First-principles data

r²SCAN predicts that tetragonal In₂Al₃PAs₄ (I4̄m2) (+1.2% shear strain between [001] and [100]) (remark: without LO-TO splitting) has a highest-frequency Γ mode without LO–TO splitting of 412 cm⁻¹.